DFT results

formula, case, functional, remark, result
MgO in the rock-salt structure with Be occupying 4 of the 16 Mg sites in the cell, "-2% biaxially strained (001) film, modeled by one quasi-random P1 supercell", r2SCAN+rVV10, not checked against measurements, share of O in the valence band edge 0.97; share of O in the conduction band edge 0.50; share of Mg in the conduction band edge 0.32; share of Be in the conduction band edge 0.18
perovskite-type BaTiO3, "fully relaxed, space group R3m", r2SCAN+rVV10, not checked against measurements, share of O in the valence band edge 0.99; share of Ti in the conduction band edge 0.89; share of O in the conduction band edge 0.09
anatase TiO2 with 1 Si for Ti in 8 formula units, "stress-free, space group P-42m", r2SCAN+rVV10, not checked against measurements, share of O in the valence band edge 0.95; share of Ti in the valence band edge 0.05; share of Ti in the conduction band edge 0.98
perovskite-type SrTiO3, "(110) film clamped to the lattice of SrVO3, space group Imm2", r2SCAN+rVV10, not checked against measurements, share of O in the valence band edge 0.97; share of Ti in the conduction band edge 0.93
perovskite-type SrTiO3 in which barium replaces 4 of the strontium atoms in 8 formula units, "one quasi-random cell, (001) film at -3% biaxial strain, space group P42mc", r2SCAN+rVV10, not checked against measurements; for one orientation of the dopants, share of O in the valence band edge 0.99; share of Ti in the conduction band edge 0.96
"anatase TiO2:Zn,W (1 Zn and 1 W at Ti sites, 8-formula-unit cell)", "most stable of the configurations tested, unstressed P-42m structure", r2SCAN+rVV10, not checked against measurements, share of O in the valence band edge 0.96; share of Ti in the conduction band edge 0.98
rutile TiO2 with 1 Al for Ti and 1 interstitial H in 8 formula units, "lowest arrangement found, (101) film clamped to the lattice of IrO2, space group P1", r2SCAN+rVV10, not checked against measurements; for one orientation of the dopants, share of O in the valence band edge 0.96; share of Ti in the conduction band edge 0.95; share of O in the conduction band edge 0.05
"(La, Cl) co-doped anatase TiO2 (1 La_Ti + 1 Cl_O in 8 f.u.)", "lowest-energy arrangement identified, zero stress, space group Cm (No. 8)", r2SCAN+rVV10, not checked against measurements; the anatase cell is partly reconstructed; its symmetry isn't settled, share of O in the valence band edge 0.76; share of Cl in the valence band edge 0.21; share of Ti in the conduction band edge 0.96
perovskite-type SrTiO3 in which silicon replaces 1 of the titanium atoms in 4 formula units, "fully relaxed, space group P4/m", r2SCAN+rVV10, not checked against measurements, share of O in the valence band edge 0.98; share of Ti in the conduction band edge 0.96
perovskite SrTiO3 with 1 C for Ti in 4 formula units, "stress-free, space group P1", r2SCAN+rVV10, not checked against measurements, share of O in the valence band edge 0.97; share of Ti in the conduction band edge 0.94
rutile TiO2 with 2 Al_Ti and 1 V_O per 16-f.u. cell, "most energetically favorable configuration examined, (101) film epitaxially constrained to the RuO2 lattice, symmetry P1", r2SCAN+rVV10, not checked against measurements; the rutile cell can't hold a distortion that may lower it; for one orientation of the dopants, share of O in the valence band edge 0.98; share of Ti in the conduction band edge 0.95; share of O in the conduction band edge 0.05
"BaTiO3 in the perovskite structure with 1 Al and 1 F substituting for Ti and O, respectively, per 8 f.u.", "lowest-energy arrangement identified, zero stress, space group Cm (No. 8)", r2SCAN+rVV10, not checked against measurements, share of O in the valence band edge 0.99; share of Ti in the conduction band edge 0.93; share of O in the conduction band edge 0.06